crystal	symmetry	system	theory	remark	surface energy [J/m2]
cesium copper sulfide (CsCuS)	No. 63	(100) surface, 10.5 Å slab	GGA-PBEsol	-	0.26
Ge$_9$C (010) surface	No. 8	5.8 Å slab	PET-OMAD-S (machine-learned potential)	-	0.95
CaZnAsH (11-20) surface	No. 166	8.2 Å slab	HISS	doubtful: it includes the strain energy of another functional's geometry	0.70
titanium copper telluride (Ti$_6$CuTe$_2$)	No. 189	(10-10) surface, 18.3 Å slab	HISS	doubtful: it includes the strain energy of another functional's geometry	1.58
SnGe3	R-3	(11-20) surface, 15.5 Å film	r2SCAN+SOC	doubtful: it includes the strain energy of another functional's geometry	0.77
CsAlCl4	Pnma	(100) surface, 17.5 Å film	GGA-PBEsol	-	0.09
lanthanum tantalum silicide (LaTaSi$_3$)	No. 194	(11-20) surface, 12.4 Å slab	optB88-vdW	doubtful: it includes the strain energy of another functional's geometry	1.71
cubic RuSe$_2$ (001) surface	-	6.0 Å slab	GGA-PBEsol	-	1.15